| Formula | Space group | System | Functional | Remark | Result |
|---|---|---|---|---|---|
| SiC (carborundum) | P6_3mc, #186 | substitutional O on the C site at a pure-edge threading dislocation (b = a), 4H form, slip vector 1/3⟨11-20⟩ on (1-100), line sense along [0001], best core structure found by energy, defect repeat distance along the line 10.1 Å | r2SCAN meta-GGA | not checked against measurements | transition level above the bulk valence band (+1/0, at the core) 0.79 eV; transition level above the bulk valence band (+2/+1, in the bulk) 1.70 eV; transition level above the bulk valence band (+1/0, in the bulk) 1.96 eV |
| ordered Hf0.5Zr0.5O2 | Pc, #7 | Al_Zr–F_O pair, polar orthorhombic phase, alternating Hf/Zr (001) layers, charge state +1, S = 1/2, O site coordinated by 2 Hf and 1 Zr (average distance 2.11 Å), approximately C1 symmetry | r²SCAN on HSE06 geometries | a lower, rearranged state exists | net spin on all the Al atoms -0.01 electrons; net spin on all the F atoms 0.00 electrons; net spin on all the Hf atoms -0.01 electrons; net spin on all the O atoms 1.03 electrons; net spin on all the Zr atoms 0.00 electrons |
| SiO2 on Si0.75Ge0.25(110) biaxially strained to the Si lattice constant | - | O atom (bonded to 2 Si at 1.61 to 1.62 Å with an angle of 131°; 2.6 Å from the defect's centre; 5.3 Å into the amorphous SiO2 from the interface) at an O dangling bond (backed by one Si) with F in place of the O (charge 0; 5.8 Å into the amorphous SiO2 from the interface) in a stack | r²SCAN ΔSCF on HSE06 geometries | atoms' shifts narrowly missed their lab check; one small model of the interface | core-level O 1s binding-energy shift (relative to the mean line inside the amorphous SiO2 without the defect) 0.10 eV |
| decomposition of surface-bound MoOF4 to surface-bound MoF4 and O on Mo(110) with 14.3 coadsorbed Zn atoms per nm² | - | 1.12 nm² of surface per periodic cell | r²SCAN+rVV10//rev-vdW-DF2 | the same calculation in rev-vdW-DF2 missed its lab check on clean surfaces' barriers; DFT didn't follow the whole path | activation barrier from the adsorbed reactant 1.74 eV; energy of the transition state relative to the gas-phase reactant -0.21 eV |